First-principles data

## MnRhAl₂ (P4/mmm)
r²SCAN results
largest site-resolved magnetic moment: 2.89 Bohr magnetons
μ0M: 0.56 T
modulus of the electron spin polarization P(EF): 14 %
energy of the lowest non-ferromagnetic order relative to the ferromagnetic state: 25.1 meV per magnetic atom

## MnCoNi3Be2Si (P-4m2)
r²SCAN results
ρ_calc: 6.98 g cm⁻³
ΔE vs. competing phases: 47 meV atom⁻¹
crystal binding energy relative to isolated atoms: 4.71 eV/atom
total density of states (TDOS) at EF: 0.31 per eV per atom

## MgZnBeO₃ (Cc)
r²SCAN results
ΔHf: -2.5 eV/atom

## ScHgAl(111) surface (F-43m)
r²SCAN results
surface energy per unit area: 1.1 J/m^2